First-principles data

Formula	Space group	Theory	Average electron effective mass [m₀]	experiment
Ruddlesden–Popper Cs2SnI2Cl2	No. 139	r2SCAN+rVV10	0.36	-
LiZn2BO4	No. 121	r2SCAN	0.39	-
chalcopyrite AgInTe2	-	r2SCAN+rVV10	0.08	-
PbGa2O4	Ama2	r2SCAN	1.19	-
Ag2BiI5	No. 87	r2SCAN+rVV10	0.21	-
TlInS2	C2/c	r2SCAN+rVV10	0.28	-
zinc-blende AgI	-	r2SCAN+rVV10	0.21	AgI (phase not stated): electron mass = 0.53 m_e (weighted average over directions)
BeCN2	No. 119	r2SCAN	0.75	-